With rev-vdW-DF2, we obtain for the reaction SiH3OH* → SiH3* + OH* on Mo(110) (remark: not checked against measurements) a ΔE_r (each adsorbed species calculated separately) of -0.30 eV. With optB88-vdW//r²SCAN+rVV10, we obtain for the reaction AlMe2(OiPr) → AlMe(OiPr)* + Me* (AlMe2(OiPr) = isopropoxodimethylaluminium) on Ru(0001) (clean surface) (1.01 nm² cell) (remark: not checked against measurements) an energy change from isolated reactants to adsorbed products, surface annealed of -2.61 eV.